## BL Ta2PdSe6
r²SCAN+rVV10 results
remark: this method failed a lab check: work of separation
reversible work of separation per unit interface area: 0.339 J/m²

## tetragonal TeO2(101)/α-SeO2(100) interface
r²SCAN+rVV10 results
work of separation (WoS): 0.23 J/m²
minimum interfacial distance: 2.55 Å
interface dipole: 0.23 eV

## fcc Al(111)/rhombohedral NiTiO3(0001) interface
r²SCAN+rVV10 results
remark: this method failed a lab check: work of separation
work of separation (WoS): 3.69 J/m²

## hexagonal La(0001)/wurtzite-derived Mg2PN3(100) interface
r²SCAN+rVV10 results
remark: this method failed a lab check: work of separation
work of separation (WoS): 1.59 J/m²

## P6/mmm YSi2(10-11) on Fdd2 Au2O3(010)
r²SCAN+rVV10 results
remark: this method failed a lab check: work of separation
work of separation (WoS): 5.93 J/m²

## hexagonal Sm(0001)/orthorhombic BaSiN2(010) interface
r²SCAN+rVV10 results
remark: this method failed a lab check: work of separation
work of separation (WoS): 0.71 J/m²

## Mo(110) on B-ended TaB2(0001) (aluminium diboride structure)
r²SCAN+rVV10 results
remark: this method failed its lab check
interfacial cleavage energy: 4.81 J/m²
work of adhesion (capped at twice the metal surface energy): 4.81 J/m²
equilibrium wetting angle θeq: 65 degrees

## orthorhombic SiSe2(010)/tetragonal CdSnAs2(100) interface
r²SCAN+rVV10 results
work of separation (WoS): 0.24 J/m²
minimum interfacial distance: 3.17 Å
interface dipole: -0.22 eV